Computed values

At the r²SCAN level, a tetragonal Mg2GeO4(103) slab [#91] (remark: may be polar) shows a surface formation energy of 1.64 J m⁻².
At the HSE level, tetragonal BeAl2SiN4 [#121] shows a total magnetic moment per atom of 0.00 μ_B/atom.
At the r²SCAN level, rhombohedral Nb3Fe3Al2 [#166] shows a bulk modulus B of 162 GPa.
According to r²SCAN, the (100) surface of NaYMgMoO6 [Pc] has a surface formation energy of 1.23 J m⁻².
According to r²SCAN+U+rVV10, triclinic Cr5Si2O12 [#2] has a ΔEf of -2.52 eV per atom.
At the r²SCAN level, cubic Pb3Ru3O10 [#195] shows a total magnetic moment per atom of 0.03 μ_B/atom.
At the r²SCAN level, monoclinic ordered Sn0.1Si0.9 [#12] shows a volume per atom of 21.4 Å^3/atom.
According to r²SCAN, ferroelectric PbBi2Ta2O9 has a volumetric mass density of 9.59 g cm⁻³, an energy above the lowest-energy combination of other phases of 6 meV per atom and an atomization energy per atom of 5.75 eV per atom.
According to r²SCAN, orthorhombic Cd3Sb2O6 [#55] has a volumetric mass density of 5.30 g cm⁻³, an energy above the lowest-energy combination of other phases of 35 meV per atom and an atomization energy per atom of 3.61 eV per atom.
At the HSEsol level, monoclinic Ba23CdIn16P32 [#3] (spin-restricted) shows a ΔEf of -0.92 eV per atom.
At the r²SCANh level, orthorhombic K2MgGe [#63] shows a ΔEf of -0.15 eV per atom.
At the G0W0@r²SCAN (with r²SCAN's spin-orbit coupling added) level, monoclinic Zn2As2O7 [#15] shows a calculated smallest direct gap from G0W0 with spin-orbit coupling of 5.08 eV and a calculated minimum direct gap minus fundamental gap from G0W0 with spin-orbit coupling of 0.00 eV.
According to r²SCAN, a trigonal Fe8Ga(10-12) slab [#164] has a surface formation energy of 2.28 J m⁻².
According to r²SCAN+rVV10, monoclinic Lu2Y2C3 [#5] has a volume per atom of 16.4 Å^3/atom.
According to r²SCAN, monoclinic LaAs2P3 [#11] has a bulk modulus B of 47 GPa.
According to HSE, SrCdO2 [R-3m] has a calculated smallest valence-to-conduction band separation at the same k-point of 3.63 eV and a calculated band gap in the presence of spin-orbit coupling of 3.16 eV.